Simulation summary

Task: estimate the ωB97M-V//ωB97X-D3(BJ) result for the gas-phase dissociative electron attachment e⁻ + Ir(C5Me5)(cod) → Ir(C5Me5)⁻ + cod (cod: 1,5-cyclooctadiene) (remark: not checked against measurements).
Answer: minimum energy thermochemically required for the reaction at 0 K 4.31 eV

Q: What does ωB97M-V//ωB97X-D3(BJ) give for the gas-phase dissociative electron attachment e⁻ + SiCpF2 → SiF2⁻ + Cp (remark: not checked against measurements)?
A: The minimum energy thermochemically required for the reaction at 0 K is 0.62 eV.

Q: What does B2GP-PLYP-D3(BJ)//ωB97X-D3(BJ) give for Ir(PF3)3⁻ formation through loss of neutral PF3 in DEA to gaseous Ir(PF3)4 (remark: not checked against measurements)?
A: The minimum energy thermochemically required for the reaction at 0 K is -1.53 eV.

Task: estimate the CCSD(T)//ωB97X-D3(BJ) result for the gas-phase dissociative ionization e⁻ + HNEt2 → CH3CHNHCH2CH3 + H⁺ + 2 e⁻ (parent molecule: diethylamine).
Answer: minimum energy thermochemically required for the reaction at 0 K 17.50 eV

Task: estimate the ωB97M-V//ωB97X-D3(BJ) result for the gas-phase dissociative ionization e⁻ + AlMe2(OSiMe3) → AlMe(OSiMe3)⁺ (rearranged) + CH3 + 2 e⁻ (remark: not checked against measurements).
Answer: minimum energy thermochemically required for the reaction at 0 K 9.66 eV

Task: estimate the B2GP-PLYP-D3(BJ)//ωB97X-D3(BJ) result for the gas-phase dissociative ionization e⁻ + AcOnBu → CH3CH2CH2CHOC(O)CH3⁺ + H + 2 e⁻ (parent molecule: butyl acetate) (remark: this method's mean absolute error is over its lab check's limit).
Answer: minimum energy thermochemically required for the reaction at 0 K 10.51 eV

Task: estimate the r2SCAN-D4//ωB97X-D3(BJ) result for the gas-phase ion-pair formation e⁻ + HiPr-fmd → CH3CHNCHNHCH(CH3)2⁺ + CH3⁻ + e⁻ (parent molecule: N,N'-diisopropylformamidine) (remark: not checked against measurements).
Answer: minimum energy thermochemically required for the reaction at 0 K 8.60 eV

Q: What does r2SCAN-D4//ωB97X-D3(BJ) give for the gas-phase dissociative ionization e⁻ + ZrCp(NH2)2 → Zr(NH2)2⁺ + Cp + 2 e⁻ (remark: not checked against measurements)?
A: The minimum energy thermochemically required for the reaction at 0 K is 10.34 eV.

Task: estimate the CCSD(T)//ωB97X-D3(BJ) result for the gas-phase dissociative ionization e⁻ + MgH(iPr) → Mg(iPr)⁺ + H + 2 e⁻ (remark: not checked against measurements).
Answer: minimum energy thermochemically required for the reaction at 0 K 9.17 eV

Q: What does ωB97M-V//ωB97X-D3(BJ) give for WF⁻ formation through loss of neutral NH2 in DEA to gaseous WF(NH2) (remark: not checked against measurements; a ground state's spin is unsure)?
A: The minimum energy thermochemically required for the reaction at 0 K is 3.28 eV.

Q: What does CCSD(T)//ωB97X-D3(BJ) give for the gas-phase dissociative ionization e⁻ + GeH2(SMe2) → GeH2⁺ (as loosely held pieces) + Me2S + 2 e⁻ (remark: not checked against measurements)?
A: The minimum energy thermochemically required for the reaction at 0 K is 9.84 eV.

Task: estimate the r2SCAN-D4//ωB97X-D3(BJ) result for the gas-phase dissociative electron attachment e⁻ + AlMe3(NH3) → AlMe2(NH3) + CH3⁻ (remark: not checked against measurements).
Answer: minimum energy thermochemically required for the reaction at 0 K 3.50 eV

Q: What does r2SCAN-D4//ωB97X-D3(BJ) give for the electron-induced cleavage of a free MoF4(OH) molecule into neutral MoF4, the OH⁺ fragment ion and 2 outgoing electrons (remark: not checked against measurements)?
A: The minimum energy thermochemically required for the reaction at 0 K is 16.59 eV.

Q: What does r2SCAN-D4//ωB97X-D3(BJ) give for the gas-phase dissociative electron attachment e⁻ + HfCl2(OMe)2 → HfCl(OMe)2⁻ + Cl (remark: not checked against measurements)?
A: The minimum energy thermochemically required for the reaction at 0 K is 4.86 eV.

Task: estimate the B2GP-PLYP-D3(BJ)//ωB97X-D3(BJ) result for the gas-phase dissociative electron attachment e⁻ + W(O)Me2 → W(O)Me⁻ + CH3 (remark: not checked against measurements; a ground state's spin is unsure).
Answer: minimum energy thermochemically required for the reaction at 0 K 1.96 eV

Q: What does r2SCAN-D4//ωB97X-D3(BJ) give for the loss of Br⁻ from ZrCl3Br on gas-phase electron attachment to leave neutral ZrCl3 (remark: not checked against measurements)?
A: The minimum energy thermochemically required for the reaction at 0 K is 0.97 eV.